r2SCAN run on Ag8Ta7PoF48 (#65) (remark: the magnetic order is undecided) finished: magnetic moment = 0.02 μB/atom
r2SCAN run on intermetallic Ni3Ga2Al (#19) finished: magnetic moment = 0.00 μB/atom
r2SCAN run on intermetallic Pt2Ga2Al (#164) finished: magnetic moment = 0.00 μB/atom
r2SCAN run on intermetallic BaCoGa6 (#123) finished: magnetic moment = 0.00 μB/atom
r2SCAN run on intermetallic Hf6NiPd (#200) finished: magnetic moment = 0.00 μB/atom
r2SCAN+rVV10 run on ordered CuAlTe1.5Se0.5 (#31) finished: magnetic moment = 0.00 μB/atom
r2SCAN run on rhodium platinum silicide (RhPt2Si6) (#71) finished: magnetic moment = 0.00 μB/atom
r2SCAN run on manganese cobalt silicide (Mn3Co7Si2) (#71) finished: magnetic moment = 1.65 μB/atom
HSEsol run on bismuth oxide (Bi2O3) (#114) finished: magnetic moment = 0.00 μB/atom
r2SCAN run on intermetallic Pt3Cu5 (#194) finished: magnetic moment = 0.00 μB/atom
HSE06+D3 run on Ba3Sn(PF6)8 (#38) finished: magnetic moment = 0.00 μB/atom
r2SCAN+rVV10 run on ordered Mg0.25Cd0.75S (#215) finished: magnetic moment = 0.00 μB/atom